{"compound": "MgPtO3", "space_group": "R3c", "system": "Cu substituting for Mg, 1 in 8", "method": "hybrid DFT (HSE06)", "remark": "doubtful", "calculated largest E_g near the Fermi energy [eV]": 2.341}
{"compound": "L21 MnCo₂Sn", "system": "cadmium-on-tin substitution, doped with 25% cadmium", "method": "optB86b-vdW", "near-Fermi-level density of states (DOS, window half-width ≈ 0.4 eV) [states/eV per atom]": 0.652, "spin polarization near the Fermi level [%]": 35.49, "cell spin magnetic moment [Bohr magnetons]": 18.42, "maximum site-projected spin moment [Bohr magnetons]": 3.040}
{"compound": "Cd5HgO6", "space_group": "C2/m", "method": "DFT (PBEsol)", "atomic volume [Å3/atom]": 13.1}
{"compound": "ordered Mg₀.₄Cd₀.₆Te(100) slab", "space_group": "I4̄m2, no. 119", "system": "film thickness 6.9 Å", "method": "DFT (r2SCAN)", "surface energy [J/m2]": 0.34}
{"compound": "InBiO₂", "system": "(101̄0) surface slab, thickness ≈ 9 Å, indices referred to the ordered cell, Sb substituted for the outermost Bi", "method": "HISS+SOC", "remark": "doubtful", "electron work function [eV]": 4.33}
{"compound": "phi-AgIn₂", "space_group": "I4/mcm, no. 140", "method": "hybrid DFT (HSE06)", "near-Fermi-level density of states (DOS, window half-width ≈ 0.4 eV) [states/eV per atom]": 0.350}
{"compound": "Ba₂SH₂(101̄1) slab", "space_group": "P3̄m1, no. 164", "system": "film thickness 10.2 Å", "method": "TPSS", "electron affinity (EA) [eV]": 0.73}
{"compound": "Ag8Ge", "space_group": "I4/mmm", "system": "(100) surface, 12.9 Å film", "method": "DFT (r2SCAN)", "mean distance to the closest neighbouring atom [Å]": 2.822, "film thickness measured between the outermost atomic centers [Å]": 11.43, "separation of the closest pair of atoms [Å]": 2.726}